Cu2S3 (No. 166) was studied in rMS-RPBEl, where its density of states N(E) averaged over approximately E_F ± 0.2 eV equals 0.583 states/eV per atom. Within SCAN, ordered LuW0.5Mo0.5 (No. 99) is found to have a density of states N(E) averaged over approximately E_F ± 0.2 eV of 0.704 states/eV per atom and a mean carrier speed at the Fermi energy of 3.791 10⁵ m/s. Al3Co2Cu (No. 123) ((100)-plane biaxial strain: +1.5%) was studied in BEEF-vdW, where its density of states N(E) averaged over approximately E_F ± 0.2 eV equals 0.455 states/eV per atom, its elastic strain energy equals 4.109 meV/atom and its average in-plane stress (σ_xx + σ_yy)/2 (tensile > 0) equals 3.515 GPa. Within DFT (PBEsol), CuLuSn2 (No. 129) (remark: doubtful) is found to have a density of states N(E) averaged over approximately E_F ± 0.2 eV of 0.361 states/eV per atom.